Q: What does DFT-PBEsol give for Mg2YPd3 (P4/mmm)?
A: The density of states within about 0.4 eV of the Fermi level is 0.428 states/eV per atom.